[r2SCAN] Ge dangling bond (backed by three Si) with added F near the interface of SiO2 on relaxed Si0.75Ge0.25(001), depth in Si₀.₇₅Ge₀.₂₅ = 0.6 Å, relative to interface 2 (remark: one site in one model; the site was built around H, so may be tight; a lower structure may be missing; not checked against measurements): E_bind(F) referenced to F interstitial 7.1 Å deep in Si₀.₇₅Ge₀.₂₅, E_F at valence-band maximum of Si₀.₇₅Ge₀.₂₅, positive for binding = 1.80 eV, E_b (positive = bound) vs. F_i at 7.1 Å depth in Si₀.₇₅Ge₀.₂₅, E_F = (E_V + E_C)/2 of Si₀.₇₅Ge₀.₂₅ = 1.86 eV, binding energy (positive if bound) relative to interstitial F 7.1 Å into the Si₀.₇₅Ge₀.₂₅, Fermi level at the CBM of Si₀.₇₅Ge₀.₂₅ = 1.35 eV